Computed values

Within r²SCAN, a complex of the H interstitial and a Cu monovacancy in cuprite (cuprous oxide) (q = 0) is found to have a mean Bader charge on 3 Cu atoms at 4.1 Å from the defect centre of 0.55 e.
Within r2SCAN on r2SCAN+rVV10 geometries, a surface Cu atom (bonded to 8 Cu, and to O of the adsorbate; 0.1 Å above the adsorbate-free surface's top heavy atom; one of 3 alike) beside reacted MoO2Cl2 (split into ClMoO2 (on Cu) and Cl (on Cu)) on clean Cu(100) (surface coverage 0.99 nm⁻²) (remark: other products may be lower) is found to have a ground-state q_Bader(Cu) of 0.15 e, a QTAIM charge of Cu in the presence of the core hole, including the hole's charge of 0.64 e and a range of initial-state Cu 2p3/2 core-level shifts among like atoms (max − min) of 0.39 eV.
amorphous SiOCN with 11% H and one added Cu atom (charge state +1, averaged over cells) was studied in r²SCAN (remark: the glass is a bond-switching model), where its Q_Bader(Cu) at the initial minimum of the migration path equals 0.63 e, its net spin moment at the start of migration equals 0 Bohr magnetons, its nearest-neighbour distance of Cu in the initial state of migration equals 1.94 angstrom and its strain energy of the glass in the initial state of migration equals 0.70 eV.